a-Ga-Zn-O (cation ratio Ga:Zn = 2:1), O atom (bonded to 1 Ga and 2 Zn at 1.88 to 2.05 Å), quenched sample no. 4, free of defects / r²SCAN with semicore states (remark: such values missed their lab check; a learned potential made the glass) / quadrupole coupling C_Q of ¹⁷O: -2.93 MHz
NH2 adsorbed on AlN(10-10), with one F on each top Al and one H on each top N, coverage 1.08 per nm², intact / rev-vdW-DF2//r²SCAN+rVV10 (remark: not checked against measurements) / adsorption energy (negative if bound): -0.53 eV
m-phase HfO2 (P21/c) containing magnesium at 3.12% and niobium at 6.25% of all cations, cell and ions relaxed to zero stress, single Hf29Nb2MgO64 SQS cell / r²SCAN (remark: not checked against measurements) / shortest edge of the pseudocubic cell: 5.100 Å / middle edge of the pseudocubic cell: 5.168 Å / longest edge of the pseudocubic cell: 5.289 Å
α-cristobalite SiO2(101) with 4.9 NH2 per 100 Å², etch step (*O)3SiF + HCl(g) → (*O)2SiClF + *OH (HCl breaking the Si-O back bond), lateral cell size: 1.63 nm² / HSE06-D3(BJ)//r²SCAN+rVV10 with a ωB97M-V cluster correction (remark: not checked against measurements; a proton is already shared or passed in the adsorbed state; the surface is metastable, as it has a lower form) / adsorption energy before reaction (negative if bound): -0.58 eV